First-principles data

Within DFT-LDA, rhombohedral PtAg in R3̄m (+1% biaxial strain parallel to (0001), zero out-of-plane strain) is found to have a density of states within about 0.2 eV of the Fermi level of 0.771 states/eV per atom and a mean Fermi velocity of 4.759 10⁵ m/s.
Within BEEF-vdW, cubic Ti₆Zn₂C in Fm3̄m is found to have a density of states within about 0.2 eV of the Fermi level of 1.457 states/eV per atom.
cubic Ba₂IrO₆ in Fm3̄m (biaxial ε∥ = +3%, (110) plane) was studied in r2SCAN meta-GGA, where its density of states within about 0.2 eV of the Fermi level equals 0.666 states/eV per atom, its energy relative to the unstrained cell equals 8.182 meV/atom and its mean in-plane stress, positive in tension equals 2.789 GPa.
Within r2SCAN meta-GGA, CdAg3 in Cmcm is found to have a density of states within about 0.2 eV of the Fermi level of 0.225 states/eV per atom and an energy relative to the Pm-3m structure of 13.82 meV/atom.
hexagonal LiEuBi in P6₃/mmc (cell parameters taken from LiBaBi) was studied in DFT (PBEsol) (remark: doubtful), where its density of states within about 0.2 eV of the Fermi level equals 1.411 states/eV per atom.
Within r2SCAN meta-GGA, cubic CoAu₃ in Pm3̄m (cell parameters taken from CoPt₃) is found to have a density of states within about 0.2 eV of the Fermi level of 0.333 states/eV per atom, a mean Fermi velocity of 7.272 10⁵ m/s, an elastic constant C11 of 288.9 GPa, an elastic constant C12 of 291.1 GPa, an elastic constant C44 of 67.42 GPa and a largest spin moment on one atom of 1.973 μB.
Within HSE06 hybrid DFT, monoclinic NiPd₂CuSn₄ in C2/m (uniaxial strain ε = -2.4% along [001]) is found to have a density of states within about 0.2 eV of the Fermi level of 0.296 states/eV per atom, an energy relative to the unstrained cell of 2.075 meV/atom and a uniaxial stress, positive in tension of -1.191 GPa.
trigonal V₂Re₇ in P3̄m1 (biaxial ε∥ = -2.4%, (0001) plane) was studied in LDA (VWN), where its density of states within about 0.2 eV of the Fermi level equals 0.791 states/eV per atom.
monoclinic Ga₄N₂PAs in Cm (applied [010]–[100] shear of +1.12%) was studied in DFT (PBEsol), where its density of states within about 0.2 eV of the Fermi level equals 0.114 states/eV per atom, its energy relative to the unstrained cell equals 0.296 meV/atom and its shear stress equals 0.534 GPa.
Within DFT (PBEsol), L12 VPd₃ (biaxial ε∥ = -0.5%, (001) plane) is found to have a density of states within about 0.2 eV of the Fermi level of 1.159 states/eV per atom, a spin polarisation near the Fermi level of 88.57 %, a largest spin moment on one atom of 1.266 μB, an energy relative to the unstrained cell of 0.752 meV/atom and a mean in-plane stress, positive in tension of -1.454 GPa.
orthorhombic LuMn₂B₆ in Immm was studied in LAK, where its density of states within about 0.2 eV of the Fermi level equals 0.288 states/eV per atom, its spin polarisation near the Fermi level equals -16.72 % and its largest spin moment on one atom equals 2.125 μB.
trigonal Co₂Cu₃In₅ in P3m1 was studied in DFT (PBEsol) (remark: doubtful), where its density of states within about 0.2 eV of the Fermi level equals 0.619 states/eV per atom, its spin polarisation near the Fermi level equals -23.09 % and its largest spin moment on one atom equals 0.841 μB.